trigonal Pb$_{2}$BiMgTiNbO$_{9}$ (space group P3c1)
functional: HSE06
formation energy from the elements: -2.1 eV/atom

(01$\bar{1}$1) trigonal V$_{2}$NH surface (space group P$\bar{3}$m1)
functional: PBEsol
vacuum work function: 4.0 eV

monoclinic Pd$_{3}$Ga$_{2}$O$_{9}$ (space group C2/m)
functional: HSE06
calculated min. direct gap: 3.22 eV

PbNd3MgSb3O14 (space group No. 166), temperature: 300
functional: Boltzmann equation in PET-OMat, on a structure that the potential relaxed and DFT didn't
ratio of coherences' conductivity κ$_{C}$ to total lattice thermal conductivity at 300 K (Boltzmann equation, machine-learned force field): 24.00 %
four-phonon scattering fraction for heat-carrying phonons at 300 K (BTE, MLIP): 15.0 %
mean free path above which phonons carry half of the heat at 300 K (Boltzmann transport, machine-learned potential): 7.1 nm
MLIP lattice thermal conductivity in the a direction at 300 K from the phonon BTE: 2.06 W/(m K)
b-axis lattice thermal conductivity at 300 K (machine-learned interatomic potential, phonon BTE): 2.06 W/(m K)
c-axis phonon thermal conductivity κ$_{ph}$ at T = 300 K (Boltzmann transport equation, MLFF): 1.92 W/(m K)